Computed values

DFT-PBEsol gives BaIrSiO₆ (P312) (remark: doubtful; without LO-TO splitting) a highest optical phonon frequency at Γ of 735 1/cm.
AM05 gives ordered Sr₀.₇₅Ca₀.₂₅Sb₂ (Cm) (remark: doubtful: it includes the strain energy of another functional's geometry) a ΔE_mix vs. P21/m SrSb₂ and P21/m CaSb₂ of 6.052 meV per atom.
DFT-HSE06 gives InBiTa₂O₈ (P1̄) (under biaxial strain of +0.8% in the (001) plane) an a-axis lattice constant of 5.404 Å, a b-axis length of 7.664 Å, a c-axis lattice parameter of 7.596 Å, a calculated density of 8.760 g/cm^3, a nearest-neighbor distance averaged over all atoms of 1.983 Å and a shortest Bi–neighbor distance in the first coordination shell of 2.207 Å.
DFT-PBEsol predicts that Y2NBi (P4/nmm) (+2% biaxial strain in the (110) plane, other dimensions held) has an electronic DOS in a window of about ±0.2 eV centered on the Fermi energy of 0.102 states/eV per atom, an E_strained − E_unstrained of 10.32 meV per atom and an average in-plane stress (σ_xx + σ_yy)/2 (tensile > 0) of 3.467 GPa.
DFT (LDA) predicts that BeZnS₂ (Pmn2₁) has an atomic volume of 16.1 A^3/atom.
CHGNet 0.3.0 (machine-learned potential) predicts that Cr2Mn (Cmcm) (-1.6% biaxial strain in the (010) plane) has a lowest optical phonon frequency at Γ (imaginary shown as negative) of 31.74 1/cm.
PET-OMat-S (machine-learned potential) gives V₂In (I4/mmm) a lowest optical phonon frequency at Γ (imaginary shown as negative) of 151.9 1/cm.
DFT-PBEsol gives Ir₂ZnGe (Fm3̄m) (same cell size and shape as Ni₂ZnGe) an EPC constant λ of 0.365 and an electron mean free path at 300 K of 31.54 nm.
DFT-PBEsol gives HfPtAu2 (P4/mmm) (remark: without LO-TO splitting) a highest optical phonon frequency at Γ of 137 1/cm.
DFT (LDA) gives YHfPt₄Ge₂ (P6̄m2) a calculated band gap E_g of 0.00 eV.
DFT-PBEsol gives Bi4As2SeS3 (Cm) an atomic volume of 25.3 A^3/atom.
PET-OMAD-S (machine-learned potential) predicts that In₂Al₅As₆Bi (R3m) has a formation energy of -0.27 eV per atom.
DFT-r2SCAN predicts that HfNbW₂C₄ (Cmmm) has a formation energy of -0.36 eV per atom.
rSCAN predicts that PbZn₃TeSe₃ (Pm) has a calculated direct band gap of 1.900 eV.
DFT-r2SCAN predicts that BaCu₄P₂ (Cmmm) has an electronic DOS in a window of about ±0.2 eV centered on the Fermi energy of 0.353 states/eV per atom.
DFT-r2SCAN predicts that GaAl₂P₃ (P3m1) (under biaxial strain of -3.6% in the (0001) plane) has a lattice strain Δd/d_0 of the (0001) planes of 1.856 %.
DFT-r2SCAN predicts that NaRhO₂ (R3m) has a calculated density of 5.939 g/cm^3, a nearest-neighbor distance averaged over all atoms of 2.141 Å, an a-axis lattice constant of 3.094 Å, a c-axis lattice parameter of 15.97 Å and a ⟨d⟩ from the O site to its 3 NNs of 2.074 Å.
DFT-r2SCAN gives Ti₂Cu₃ (C2/m) (same cell size and shape as Ti₂Pd₃) an electronic DOS in a window of about ±0.2 eV centered on the Fermi energy of 1.082 states/eV per atom.
SevenNet-l3i5 (machine-learned potential) gives Ti₃NbMoSi₃ (P4mm) a formation energy of -0.36 eV per atom.
r2SCAN+D3(BJ) gives In2Ga2STe3 (P3m1) (+1.5% biaxial strain in the (0001) plane) an E_strained − E_unstrained of 3.611 meV per atom and an average in-plane stress (σ_xx + σ_yy)/2 (tensile > 0) of 1.224 GPa.
SevenNet-l3i5 (machine-learned potential) gives BaTa₂F₆ (P3̄1m) (same cell size and shape as BaV₂F₆) (remark: without LO-TO splitting) a highest optical phonon frequency at Γ of 369 1/cm.
LAK gives Ta₄ZnC₂P (P6̄m2) an electronic DOS in a window of about ±0.2 eV centered on the Fermi energy of 0.308 states/eV per atom.
DFT-PBEsol gives Nb₂SbAu₉ (P3̄m1) (remark: doubtful: two programs disagree under PBEsol) an electronic DOS in a window of about ±0.4 eV centered on the Fermi energy of 0.988 states/eV per atom.
r2SCAN+D3(BJ) gives MgV2I6 (C2/m) a calculated density of 4.968 g/cm^3, a nearest-neighbor distance averaged over all atoms of 2.856 Å, an a-axis lattice constant of 15.31 Å, a b-axis length of 4.105 Å, a c-axis lattice parameter of 9.826 Å and a conventional unit-cell parameter β of 106.2 deg.